a-SiO$_{2}$ terminated by OH at an areal density of 4.1 nm⁻², band of the O-H stretch of weakly hydrogen-bonded OH bonded to Si (2 modes per cell) at the reacting site before the step O-H* + O-HfBr3* → (O)2HfBr2* + HBr (earlier: HfBr4 binds at O-H and loses Br as HBr), supercell cross-section 1.5 nm²
functional: PBEsol
remark: not checked against measurements; one small patch, and a learned potential made the glass
absolute IR intensity A per cell (E-field perpendicular to the surface): 350 km/mol